We ran DFT (r2SCAN) on a (10-10) slab of hexagonal Ta2VFe3 intermetallic (P6_3/mmc) (12.6 Å thick film) (remark: doubtful) and found that its net magnetic moment is 0.84 μB/atom. We ran SevenNet-l3i5 (machine-learned potential) on a neutral vacancy on the Zr sublattice (3-fold site) in hexagonal Zr4GaN3 (zirconium gallium nitride) (P6_3/mmc) (vs. pure elements, 48 atoms/cell) and found that its formation energy is 2.93 eV. When monoclinic MgHg2Te3 (magnesium mercury telluride) (Cc) is calculated with DFT (PBEsol), the calculated band gap is 0.24 eV. We ran SevenNet-l3i5 (machine-learned potential) on the (001) surface of Ba2CuO4 (I4/mmm) (19.1 Å film) and found that its surface energy is 0.29 J/m2. We ran hybrid DFT (HSE06) on a (010) slab of orthorhombic NbRu2NiAl2 intermetallic (Amm2) (8.4 Å thick film) and found that its work function is 4.66 eV. We ran DFT (r2SCAN) on a substitutional vanadium impurity at the Sn site in monoclinic SnPtO4 (tin platinum oxide) (P2/m) (on 1 of 4 sublattice sites) and found that its calculated widest gap near the Fermi level is 0.617 eV and its calculated gap between filled and empty levels is 0.617 eV. When a (010) slab of orthorhombic SrAgZn2In intermetallic (Imm2) (8.7 Å thick film) is calculated with WC, the calculated band gap is 0.00 eV. We ran DFT (r2SCAN) on a substitutional vanadium impurity at the W site (site 5 of 5) in monoclinic W5MoIr5Cu intermetallic (Pm) (on 1 of 10 sublattice sites) and found that its lattice constant a is 5.540 Å, its lattice constant b is 4.431 Å, its lattice constant c is 7.278 Å, its mean distance from the doped site to its 12 nearest neighbours is 2.723 Å and its change in volume per atom is -0.641 %. When vacancy-ordered double perovskite Rb2SnBr6 is calculated with DFT (r2SCAN), the formation energy is -1.52 eV/atom. When a neutral Co-on-Ti antisite (site 2 of 2) in tetragonal ordered TiMnCoGa0.5Al0.5 (P-4m2) (32-atom host supercell) is calculated with DFT (r2SCAN) (remark: doubtful), the density of states within about 0.4 eV of the Fermi level is 0.685 states/eV per atom, the spin polarisation near the Fermi level is -27.50 %, the net spin moment of the cell is 37.14 μB and the largest spin moment on one atom is 3.656 μB. When a substitutional Si impurity at the Ga site in cubic Ir2ZnGa intermetallic (Fm-3m) (on 1 of 8 sublattice sites) is calculated with hybrid DFT (HSE06), the substitution energy is -0.78 eV. We ran DFT (PBEsol) on a slab cut parallel to the (110) plane of TaPt intermetallic (~9 Å thick ({11-22} of the parent hexagonal lattice), outermost Pt replaced by Ni) and found that its work function is 4.41 eV.